Within r2SCAN, the (021) surface of K3Zr(SO4)F5·H2O (P21/c) (ending in H (out of K2FH) over O (out of OF), K, H, F (out of OF), OF, KOF, OF, K2F (out of K2FH) and S) is found to have a filled surface states above valence top of 0.27 eV, an empty surface states below conduction bottom of 0.11 eV and a tensile surface stress averaged over directions of 0.2 N/m.